Q: What does one-shot HSE06 on r2SCAN+rVV10 orbitals and geometries give for a freestanding (111)-oriented HfO2 thin film 6 cation layers thick, cut from the ferroelectric orthorhombic Pca2_1 phase (polar axis c, with 1 × (OH⁻ added on the positive face and H⁺ added on the negative face), doped with 1 Al for Hf and 1 interstitial H per 45 Å² cell, dopants in the outermost cation layer at the polarization's negative face) (remark: the same calculation in r2SCAN+rVV10 missed its lab check; includes a lasting rearrangement of the host)?
A: The segregation energy E_seg relative to the slab centre (negative = favourable) is -1.290 eV per Al.

Q: What does LDA on r2SCAN+rVV10 geometries give for a 6-cation-layer (0001) free-standing slab of La2O3 in the hexagonal P-3m1 phase (indexed on a 3.9 × 3.9 × 6.1 Å cell, 2×2 cell, bare, doped with 1 Al for La per 53 Å² cell, dopants in the outermost cation layer) (remark: the same calculation in r2SCAN+rVV10 missed its lab check; includes a lasting rearrangement of the host)?
A: The segregation energy E_seg relative to the slab centre (negative = favourable) is -0.567 eV per Al.